1. Ga2TeSe [R3m], at 1 gigapascals: PBE+D3(BJ) volumetric strain -3.128 %
2. Pd3CoGe2Si2 [Pm]: PET-OMat-S (machine-learned potential) E_f -0.43 eV/atom